DFT results

Q: What does DFT (PBEsol) give for the MoFe₂B₄(001) surface (Immm) (18.7 Å film)?
A: The surface energy γ is 2.77 J m-2.